Crystal, System, Functional, Shortest Mo-C distance (center to ligand) [Å], Longest Mo-C distance (center to ligand) [Å], Mo-N distance [Å], Smallest C-Mo-C angle [degrees], Largest C-Mo-C angle [degrees], Smallest C-Mo-N angle [degrees]
gaseous Mo(CO)5(py)⁺, "doublet, cation of: pentacarbonyl(pyridine)molybdenum", ωB97X-D3(BJ), 2.075, 2.097, 2.233, 85, 179, 91